First-principles data

At the one-shot HSE06 on r2SCAN+rVV10 orbitals and geometries level, a freestanding ZrO₂ membrane with (101) faces and 6 cation layers, derived from the tetragonal P42/nmc polymorph (Miller indices on a 3.6 × 3.6 × 5.2 Å lattice, bare, 1 Sn dopant(s) on Zr sites per 45 Å², dopants in the first cation plane) (remark: the same calculation in r2SCAN+rVV10 missed its lab check) shows a segregation energy from the film's middle (negative if favorable) of -0.131 eV per Sn.